formula  space group  case  method  remark  result
triclinic K<sub>2</sub>NaH<sub>2</sub>IO<sub>6</sub>·4H<sub>2</sub>O  P-1  -  r2SCAN+rVV10  -  nearest neighbours (H–O) 0.97 Å; nearest neighbours (I–O) 1.83 Å; nearest neighbours (Na–O) 2.30 Å; nearest neighbours (K–O) 2.65 Å
HfO2  -  Hf migration by the vacancy mechanism, monoclinic, charge -4  RPA+ on r2SCAN's orbitals  not checked against measurements  migration barrier (one hop, over the shortest distance, 3.31 Å) 2.28 eV